DFT results

## As4 Ba3 Ru4 in I-43m
DFT-PBE results
net spin moment: 0.00 μB/atom

## ThZnAs2 in P3m1
DFT (r2SCAN) results
net spin moment: 0.00 μB/atom

## K1 N3 in P4/mmm
r2SCAN+rVV10 results
net spin moment: 0.00 μB/atom

## Cs2 F6 Ga1 Li1 in P-3m1
DFT (r2SCAN) results
net spin moment: 0.00 μB/atom